r²SCAN+rVV10 predicts that the reaction [C2H2N3]* + MoCl5 → Cl* + [C2H2N3]MoCl4 at a full inhibitor layer of 1,2,4-triazole (bound by triazole + NH2* → C2H2N3* + NH3; 3.4 per nm²), less one molecule per cell, on amorphous Si3N4 surface with 4.3 NH2 nm⁻² and 4.3 NH nm⁻² (surface cell area 1.16 nm²) (remark: one patch of a glass that a learned potential made; the slab has a lower form) has a Bader charge of the reacting Si atom at the transition state of 3.09 e, a Bader charge of the reacting N atom at the transition state of -0.80 e, a Bader charge of the reacting Mo atom at the transition state of 2.13 e and a Bader charge of the reacting Cl atom at the transition state of -0.68 e.